Computed values

compound  space group  system  theory  remark  result
gaseous TaBr5⁺  -  doublet, rearranged, cation of: tantalum pentabromide  ωB97X-D3(BJ)  -  shortest Ta-Br distance 2.336 Å
FCC Au grain boundary (Σ17, symmetric tilt, rotation axis [1-10], boundary plane (334))  -  -  PBEsol  the same calculation in r2SCAN missed its lab check; a lower structure may exist; may depend on the cell's size  grain boundary energy 0.350 J/m²
gaseous AlFCl2  -  name: dichlorofluoroaluminium  r²SCAN-D4//ωB97X-D3(BJ)  -  adiabatic ionization energy 11.39 eV
gas-phase reaction LaCp2(NH2) → LaCp2 + NH2  -  -  ωB97M(2)//PBE0-D3(BJ)  not checked against measurements  bond dissociation enthalpy at 298 K 394.6 kJ/mol
conversion of adsorbed CH3NCHO and adsorbed oxygen into adsorbed CH3NCO and adsorbed OH on Cu(111)  -  -  harmonic transition-state theory on RPBE//rev-vdW-DF2  -  log10 of the forward rate constant in s⁻¹ (200 °C, per site at unit coverages) -4.5; log10 of the forward rate constant in s⁻¹ (300 °C, per site at unit coverages) -1.3; log10 of the forward rate constant in s⁻¹ (400 °C, per site at unit coverages) 0.9; log10 of the backward rate constant in s⁻¹ (300 °C, per site at unit coverages) 0.6
the transition state in the aqueous cleavage of the Si-H bond of Si(SiH3)3-H (a cluster model of silicon) by HF with HCl  -  3 further explicit waters, etchant at 1 mol/L, its parts already together, direct path with no adduct; at this point: Si-F forms, Si-H breaks and 2 H transfers  ωB97M-V/SMD//B3LYP-D4  -  Si-H Wiberg bond order (bond to the leaving group) 0.70; intrinsic atomic orbital charge on the central Si 0.18 e; intrinsic atomic orbital charge on the leaving H -0.24 e; Si-F Wiberg bond order (forming bond) 0.17
wurtzite GaN alloyed with B at 6.25% of the cation sites  -  stress-free, single Ga45B3N48 special quasirandom structure, collective polarization reversal through the hexagonal-BN-like intermediate  LDA  not checked against measurements  switching barrier 459.1 meV per formula unit; energy of the reversed state relative to the start, with the dopants left in place 0.0 meV per formula unit
2H-AlN  -  P dopant on an Al site, charge -1, spin 1/2, about Cs symmetry, nucleus: N with 1 P at 1.77 Å and 3 Al at 1.88 to 1.95 Å, 1.77 Å from the atom with the most spin, mean of 2 alike  HSE06  this charge is never the stable one  isotropic ¹⁴N hyperfine coupling a 1.71 MHz; axial ¹⁴N hyperfine coupling b (A∥ = a + 2b) 2.49 MHz; quadrupole coupling eQVzz/h of ¹⁴N 1.90 MHz; field-gradient asymmetry η 0.08; net spin on the atom (in its Voronoi cell) 0.052 electrons; net s spin on the atom (in its PAW sphere) 0.001 electrons
ferroelectric Pca2_1 Hf0.5Zr0.5O2(001) film sandwiched between Ti-terminated TiN(111) electrodes under short-circuit conditions  -  8 cation planes thick, ordered alloy, rock-salt TiN strained to fit the film, abrupt single-domain model, polarization counted from cubic fluorite, with 1/6 O removed for each outermost cation at its top interface  PBEsol with a finer k-mesh on r²SCAN+rVV10 geometries  not checked against measurements  energy difference between the polarities (polarized up minus down) 0.14 J/m²
loss of one H atom from adsorbed CH3CH to the Mo(110) surface, leaving CH2CH* and H*  -  -  harmonic transition-state theory on optB88-vdW//rev-vdW-DF2  the same calculation in rev-vdW-DF2 missed its lab check on barriers  log10 of the forward rate constant in s⁻¹ (200 °C) 11.5; log10 of the forward rate constant in s⁻¹ (300 °C) 11.7; log10 of the forward rate constant in s⁻¹ (400 °C) 12.0; log10 of the backward rate constant in s⁻¹ (300 °C, per site at unit coverages) 5.3
InF3(01-12) facet  -  reaction In(CH3)2* + F* + CH4(g) → In(CH3)3* + HF(g) at a top In atom (originally bonded to 6 F), 1.17 nm² supercell  HSE06-D3(BJ)//r²SCAN+rVV10  not checked against measurements; a state may be metastable  reaction energy of the ligand's uptake 1.88 eV
In-Zn-O in the amorphous phase (In:Zn at. ratio 1:3)  -  O atom (bonded to 1 In and 3 Zn at 1.94 to 2.09 Å), pristine, quenched model 4  r²SCAN with semicore states  such values missed their lab check; a learned potential made the glass; the sign means little, as η is near 1  quadrupole coupling C_Q of ¹⁷O -1.69 MHz
free-standing (100) slab of antipolar orthorhombic (Pbca) HfO2 with 6 cation layers  -  indexed in a 10.0 × 5.2 × 5.0 Å basis, double-sided NH3 adsorption, 2 per side per 26 Å² cell  LDA on r²SCAN+rVV10 geometries  not checked against measurements; sensitive to the arrangement of H  magnitude of the difference between its faces' vacuum levels 0.00 eV
reaction Si(OH)F2-OSiH3 + HF + H3PO4 (aq, Si-O cleavage, SiO2 cluster model)  -  associative route in 1 M pre-associated etchant with 3 extra explicit solvent waters  ωB97M-V/SMD//B3LYP-D4  this method missed its lab check  gas-phase electronic part of the Gibbs energy barrier at 25 °C -49.9 kJ/mol; continuum solvation part of the Gibbs energy barrier at 25 °C 19.3 kJ/mol; zero-point part of the Gibbs energy barrier at 25 °C 16.1 kJ/mol; thermal enthalpy part of the Gibbs energy barrier at 25 °C -3.9 kJ/mol; entropic (-TΔS) part of the Gibbs energy barrier at 25 °C 64.4 kJ/mol
the sublimation 1/2 Ga2(C6H12NO)2(Me)4(s) → GaC8H18NO(g) (C6H12NO has SMILES CC([O-])=NC(C)(C)C)  -  molecular crystal, space group P-1, hypothetical packing copied from the Al analogue  rev-vdW-DF2  this method missed its lab check on differences between like compounds; a free molecule has an imaginary mode  change in zero-point energy on sublimation -3.3 kJ/mol
gas-phase reaction e + As(SiH3) → As⁺ + SiH3 + 2e  -  -  B2GP-PLYP-D3(BJ)//ωB97X-D3(BJ)  not checked against measurements; an atom's spin-orbit lowering may be too small  thermochemical threshold energy at 0 K 12.09 eV
gas-phase reaction Al(CH3CH(CH2)CH3)2(MeCp) → Al(CH3CH(CH2)CH3)(CH3CHCH2)(MeCp) + CH3  -  -  rev-vdW-DF2//PBE0-D3(BJ)  not checked against measurements  reaction enthalpy at 298 K 311.8 kJ/mol
Cu2Al3 intermetallic  P-3m1  DFT-r2SCAN optimised crystal structure  HSE06  -  product ρλ of resistivity and mean free path (constant mean free path, along a) 13.1 ×10⁻¹⁶ Ω m²; product ρλ of resistivity and mean free path (constant mean free path, along c) 15.0 ×10⁻¹⁶ Ω m²; product ρλ of resistivity and mean free path (constant mean free path, from the conductivity's mean over directions) 13.7 ×10⁻¹⁶ Ω m²
aqueous cleavage of the Si-O bond of SiF2-O in the ring SiF2O(SiH2O)3 (a cluster model of SiO2) by acid hydrolysis with H3O⁺  -  associative attack at 1 molar etchant, with 3 more water molecules included explicitly  LC-ωPBE-D3(BJ)/SMD//B3LYP-D4  this method missed its lab check; probably too high, as the hydronium must stay beside the bond  Gibbs energy of the third intermediate relative to the separated reactants (adduct, 25 °C) 74.4 kJ/mol; Gibbs energy of the product complex relative to the separated reactants (25 °C) 55.3 kJ/mol
clean α-Al2O3(0001)  -  Zn atom (bonded to 2 C, and to O and Al of the surface) of intact adsorbed ZnEt2, adsorbed at an areal density of 0.73/nm²  PBEsol ΔSCF on r²SCAN+rVV10 geometries  not checked against measurements; at best metastable, as a reacted form is lower  core-level Zn 2p3/2 binding-energy shift (relative to Zn bonded to 2 C in gaseous ZnEt2) -0.77 eV
amorphous InGaZnO4 with a low mass density of 5.53 g cm⁻³  -  In atom (bonded to 5 O at 2.05 to 2.22 Å), pristine, quenched model 3  r2SCAN  such values missed their lab check, which had only other elements; a learned potential made the glass  quadrupole coupling C_Q of ¹¹⁵In 150 MHz; field-gradient asymmetry η 0.82
SiMe2Cl2 adsorbed on bare Si(100), with buckled dimers (p(2×2))  -  adsorbed without dissociation, 0.85/nm²  r²SCAN+rVV10  at best metastable, as a reacted form is lower in r2SCAN+rVV10  net Bader charge on the adsorbate 0.02 e; vacuum level shift on adsorption -0.76 eV
3C-SiC  -  As interstitial, at the chemical-potential limit giving the lowest formation energy, Δμ(As) = 0 eV (elemental reference)  r²SCAN with HSE06 band edges  a lower state may be missing; the guest may have taken a host atom's site; not checked against measurements  formation energy with Fermi level at valence band top (charge +2) 6.29 eV; formation energy with Fermi level at valence band top (charge +1) 7.53 eV; formation energy with Fermi level in mid gap 8.52 eV
gaseous tetramethylethylenediamine (tmeda)  -  C atom (bonded to 3 H and N; one of 4 alike), in the isolated-molecule limit  PBEsol ΔSCF on r²SCAN+rVV10 geometries  -  core-level C 1s binding energy (from the vacuum level, calibrated to one measured line) 291.17 eV; core-level C 1s binding-energy shift (relative to C bonded to 4 H in gaseous CH4) 0.33 eV
aqueous conversion of [Ba(OH)(H2O)7]⁺ (distorted dodecahedral, singlet) to [Ba(OH)(H2O)5]⁺ (octahedral, singlet)  -  reaction balanced with liquid water  PBE0-D3(BJ)/SMD//B3LYP-D4 with no outer waters  not checked against measurements  standard Gibbs energy change at 25 °C 5.0 kJ/mol
O vacancy near the interface of Al2O3 on cation-terminated In0.5Ga0.5As(001)  -  0.1 Å into the In0.5Ga0.5As from interface 1, the upper cation-terminated (001) face of In0.5Ga0.5As against Al2O3, total charge 0, reaction: the O vacancy + H2 → 2 H on its cations  r²SCAN + transition-state theory with a kT/h prefactor  one path at one site in one model; an end point may not be fully relaxed; not checked against measurements  log10 of the zero-point-corrected forward rate per second (at 125 °C) -11.8; log10 of the zero-point-corrected forward rate per second (at 400 °C) -1.5
HfSiO4  I41/amd  vacancy on the O sublattice adjacent to the H interstitial, charge 0, spin 1/2, about Cs symmetry, nucleus: Si with 4 O at 1.62 to 1.63 Å, 3.6 Å from the atom with the most spin  HSE06  this charge is never the stable one; the isotropic part lacks core polarization  isotropic ²⁹Si hyperfine coupling a -48.5 MHz; axial ²⁹Si hyperfine coupling b (A∥ = a + 2b) -1.03 MHz
polar-oriented GaN with Si3N4 overlayers  -  Si atom (bonded to 4 N at 1.65 to 1.84 Å; 5.1 Å into the amorphous Si3N4 from the interface at the Ga face (0001) of GaN) in a stack  HSE06 ΔSCF  atoms' shifts narrowly missed their lab check; one small model of the interface; the frozen core made Si's shifts 12% too large in test molecules  core-level Si 2p binding-energy shift (relative to the mean line inside the amorphous Si3N4) 0.30 eV
CH3CH2CH2C adsorbed on the Ru(10-15) surface  -  -  RPBE//rev-vdW-DF2  the same calculation in rev-vdW-DF2 missed its lab check  formation energy (against CH4(g) and H2(g)) 3.45 eV
vapor-phase InH2(NH3) splitting into neutral InH2 and NH3 fragments  -  -  PBE0-D3(BJ)//ωB97X-D3(BJ)  not checked against measurements  bond dissociation energy at 0 K 0.59 eV
near-interfacial O-DB (backed by 2 Hf, H added) in the amorphous HfO2/1L-WSe2 stack  -  1.1 angstroms inside the HfO2 (amorphous) from interface 1  HISS  one site in one model; a lower structure may be missing; not checked against measurements  binding energy (positive if bound) relative to a free H atom (Fermi level at the VBM of monolayer WSe2) 4.03 eV; binding energy (positive if bound) relative to a free H atom (Fermi level at mid-gap of monolayer WSe2) 3.12 eV; binding energy (positive if bound) relative to a free H atom (Fermi level at the CBM of monolayer WSe2) 2.22 eV
CO on HfN(100) with mixed Hf/N termination  -  supercell area of 1.03 nm²  rev-vdW-DF2  -  work function (1.0 per nm²) 3.28 eV; mean Bader charge per adsorbate (1.0 per nm²) -0.82 e; work function (3.9 per nm²) 4.06 eV; mean Bader charge per adsorbate (3.9 per nm²) -0.35 e; work function (5.8 per nm²) 4.42 eV; mean Bader charge per adsorbate (5.8 per nm²) -0.33 e